Computed values

Compound & Space group & Theory & Remark & Result \\
\hline
C10S2Cl6 & Pc, monoclinic & HSE06 & - & calculated bandgap 2.73 eV \\
NaAuUSe3 & Cmcm, orthorhombic & r²SCAN+rVV10 & - & electric field gradient V_zz at Na -0.186 ×10²¹ V/m²; asymmetry parameter of the electric field gradient at Na 0.83; magnitude of C_Q(Na) 0.468 MHz; highest Na NQR frequency 0.259 MHz \\
Tl2PdSe2 & Pbam, orthorhombic & r²SCAN+rVV10 & - & elastic tensor component C11 49.6 GPa; elastic tensor component C12 38.3 GPa; elastic tensor component C13 34.0 GPa; elastic tensor component C22 45.9 GPa; elastic tensor component C23 33.4 GPa; elastic tensor component C33 92.9 GPa \\
Sc3Nb2C4 & C2/m, monoclinic & r2SCAN & - & Re(ε) at 633 nm 5.9; imaginary dielectric function ε_2(633 nm) 17 \\
RbCmW2O8 & C2/c, monoclinic & r2SCAN & - & formation energy relative to the convex hull 0.0 meV atom⁻¹; E_coh per atom 6.31 eV per atom; mass density 8.24 g/cm^3; total magnetic moment 0.00 μB per formula unit; energy of formation including the spin-orbit interaction -2.696 eV per atom \\
Mg3Ag5 & Cmmm & r2SCAN & - & elastic tensor component C44 22.0 GPa; elastic tensor component C55 52.4 GPa; elastic tensor component C66 58.0 GPa \\
BaCrRuP2 & I-4m2 & r2SCAN & metallic, and in good metals electrons carry most of the heat & K/μ 1.82; longitudinal speed of sound 4.93 km s⁻¹; transverse acoustic velocity 2.77 km s⁻¹; average sound velocity 3.09 km s⁻¹; Debye temperature 338 K; amorphous limit of the lattice thermal conductivity 0.79 W/(m·K) \\
L21 Au2CuAl & - & r2SCAN & - & 5d-projected electron count per Au site in the occupied bands 9.7; occupied Au 5d band centre relative to E_F -5.52 eV; 3d-projected electron count per Cu site in the occupied bands 9.8; occupied Cu 3d band centre relative to E_F -2.83 eV; 3p-projected electron count per Al site in the occupied bands 2.7; occupied Al 3p band centre relative to E_F -4.47 eV \\
SrAg2Ta2O7 & Immm & r2SCAN & - & average atomic basin volume of silver from Bader analysis 19.0 Å³; average atomic basin volume of strontium from Bader analysis 15.4 Å³; average atomic basin volume of tantalum from Bader analysis 9.1 Å³; average atomic basin volume of oxygen from Bader analysis 13.6 Å³ \\
V4Rh3Pt2 & C2/m, monoclinic & r2SCAN & - & heat of formation -0.49 eV per atom \\
TiV2 & I4/mmm, tetragonal & r2SCAN & - & electric field gradient V_zz at Ti -1.32 ×10²¹ V/m²; asymmetry parameter of the electric field gradient at Ti 0.71; magnitude of C_Q(Ti) 7.86 MHz; highest Ti NQR frequency 1.60 MHz; electric field gradient V_zz at V 0.55 ×10²¹ V/m²; asymmetry parameter of the electric field gradient at V 0.21 \\
Li2NiPdH6 & Fm-3m & r2SCAN & - & ε_2 at 0.5 eV excluding the intraband (Drude) term 83; ε_2 at 0.75 eV excluding the intraband (Drude) term 20; ε_2 at 1 eV excluding the intraband (Drude) term 11; ε_2 at 1.25 eV excluding the intraband (Drude) term 8.2; ε_2 at 1.5 eV excluding the intraband (Drude) term 7.4; ε_2 at 2 eV excluding the intraband (Drude) term 15 \\
WRh4Zn3 & P4/mmm, tetragonal & r2SCAN & - & volume per atom 13.7 Å³ per atom \\
CrOsO4 & Cmmm, orthorhombic & HSE06 & - & largest absolute integrated magnetization in any Cr atomic sphere 2.43 μB; largest absolute integrated magnetization in any Os atomic sphere 0.49 μB \\
Sc4NiCu2Ga & R-3m, rhombohedral & r2SCAN & - & elastic tensor component C11 159 GPa; elastic tensor component C12 77.2 GPa; elastic tensor component C13 57.8 GPa; elastic tensor component C33 178 GPa; elastic tensor component C44 44.7 GPa; elastic tensor component C14 -12.5 GPa \\
LaYPSe & R3m, rhombohedral & r²SCAN+rVV10 & - & bulk modulus K 82 GPa \\